Compound, System, Functional, Remark, Harmonic wavenumber (intensity-weighted mean) [cm-1]
"Si(111), with one H on each top Si atom", "band of the symmetric C-H stretch of CH3 bonded to C (3 modes per cell) at the reacting site after the step Si-H* + Hf(NEtMe)4 → Si-Hf(NEtMe)3* + HNEtMe, 1.2 nm² cell", rev-vdW-DF2, the product may have lower forms, 2933